DFT results

With r2SCAN+rVV10, we obtain for amorphous Si₃N₄ with NH₂ and NH (rearranged, 0.9 HCl adsorbed per nm²) (1.16 nm² supercell) (remark: a rebuilt layer, which a real surface needn't reach; one patch of a glass that a learned potential made) a ⟨q_Bader⟩ before modification, surface N sites taking up 1 added H of -1.98 e, an avg. Bader partial charge, surface N carrying 1 added H, after modification of -1.54 e, a mean interatomic distance, prior to modification, along the N–Si back bonds that stay intact, for surface N binding 1 added H of 1.741 angstrom and a mean d(N–Si) of intact back bonds, post-modification, surface N with 1 added H of 1.745 angstrom.